Calculated properties

Ba₅Sn₂Te₂ (Cmce) by r2SCAN+rVV10 -> electron DOS effective mass 3.5 m0, effective density of states in the conduction band at 300 K 1.6e+20 per cm³, spacing of the two lowest CBs 0.00 eV, valence-band hole effective mass 0.53 m0, valence-band density-of-states effective mass 2.2 m0, effective DOS Nv (T = 300 K) 8.5e+19 per cm³
YAuS₂ (Pnma) by r²SCAN -> electron DOS effective mass 2.4 m0, effective density of states in the conduction band at 300 K 9.2e+19 per cm³, spacing of the two lowest CBs 0.00 eV, valence-band hole effective mass 0.87 m0, valence-band density-of-states effective mass 2.3 m0, effective DOS Nv (T = 300 K) 8.9e+19 per cm³
Hg₃BeSe₄ (I-42m) by r2SCAN+rVV10 -> electron DOS effective mass 0.043 m0, effective density of states in the conduction band at 300 K 2.3e+17 per cm³, spacing of the two lowest CBs 2.13 eV, valence-band hole effective mass 0.57 m0, valence-band density-of-states effective mass 1.1 m0, effective DOS Nv (T = 300 K) 2.7e+19 per cm³
Al₂TeO₆ (Pnnm) by r²SCAN -> electron DOS effective mass 0.52 m0, effective density of states in the conduction band at 300 K 9.3e+18 per cm³, spacing of the two lowest CBs 0.80 eV, valence-band hole effective mass 1.8 m0, valence-band density-of-states effective mass 2.0 m0, effective DOS Nv (T = 300 K) 7e+19 per cm³
C6H6BClO2 (P21/c) by r2SCAN+rVV10 -> electron DOS effective mass 3.8 m0, effective density of states in the conduction band at 300 K 1.9e+20 per cm³, spacing of the two lowest CBs 0.03 eV, valence-band hole effective mass 13 m0, valence-band density-of-states effective mass 9.6 m0, effective DOS Nv (T = 300 K) 7.5e+20 per cm³
Cs₅AsS₄Br₂ (Amm2) by r2SCAN+rVV10 -> electron DOS effective mass 2.1 m0, effective density of states in the conduction band at 300 K 7.8e+19 per cm³, spacing of the two lowest CBs 1.56 eV, valence-band hole effective mass 3.7 m0, valence-band density-of-states effective mass 9.9 m0, effective DOS Nv (T = 300 K) 7.8e+20 per cm³
Tl2InVBr6 (P-1) by r2SCAN+U+rVV10 -> electron DOS effective mass 3.5 m0, effective density of states in the conduction band at 300 K 1.7e+20 per cm³, ΔE to next CB (same spin) 1.21 eV, valence-band hole effective mass 1.3 m0, valence-band density-of-states effective mass 1.9 m0, effective DOS Nv (T = 300 K) 6.6e+19 per cm³
Cu₃Nb₂O₈ (P-1) by r²SCAN -> electron DOS effective mass 9.1 m0, effective density of states in the conduction band at 300 K 6.8e+20 per cm³, ΔE to next CB (same spin) 0.00 eV, valence-band hole effective mass 6.7 m0, valence-band density-of-states effective mass 9.6 m0, effective DOS Nv (T = 300 K) 7.5e+20 per cm³